Calculations on initially bare AlN(10-10), after adsorbing 9.7 HBr per nm² (0.93 nm² cell) with r2SCAN+rVV10 (remark: a rebuilt layer, which a real surface needn't reach; from a provisional projection) yield an initial mean ICOHP of intact Al–N backbonds, surface Al later bonded to 1 added Br of -6.41 eV and a mean ICOHP of the intact Al–N back bonds after modification, for surface Al bonded to 1 added Br of -5.31 eV.
With r2SCAN+rVV10, we obtain for initially bare TiN(100), after adsorbing 2.8 F per nm² (0.71 nm² cell) (remark: from a provisional projection) an initial mean ICOHP of intact Ti–N backbonds, surface Ti later bonded to 1 added F of -3.52 eV and a mean ICOHP of the intact Ti–N back bonds after modification, for surface Ti bonded to 1 added F of -2.97 eV.